DFT results

Ga4Al2As3P3 (P3m1, #156) was studied in r2SCAN meta-GGA, where its crystallographic density Dx equals 4.182 g/cm³, its mean nearest-neighbor separation equals 2.390 Å, its lattice parameter along the a axis equals 3.935 Å, its lattice constant c equals 19.26 Å and its average P-site bond length (4 nearest neighbors) equals 2.387 Å. Within r2SCAN meta-GGA, Ga2AlAs2Bi (P3m1) is found to have a crystallographic density Dx of 5.651 g/cm³, a mean nearest-neighbor separation of 2.519 Å, a lattice parameter along the a axis of 4.156 Å, a lattice constant c of 20.64 Å and an average Bi-site bond length (4 nearest neighbors) of 2.665 Å. Within DFT (PBEsol), Au2NbSe (R-3m) is found to have a crystallographic density Dx of 11.68 g/cm³, a mean nearest-neighbor separation of 2.697 Å, a lattice parameter along the a axis of 3.787 Å, a lattice constant c of 19.43 Å and an average Nb-site bond length (6 nearest neighbors) of 2.673 Å. Within r2SCAN meta-GGA, AlGa3P2As2 (R3m, #160) is found to have a crystallographic density Dx of 4.325 g/cm³, a mean nearest-neighbor separation of 2.386 Å, a lattice parameter along the a axis of 3.932 Å, a lattice constant c of 38.53 Å and an average Al-site bond length (4 nearest neighbors) of 2.409 Å.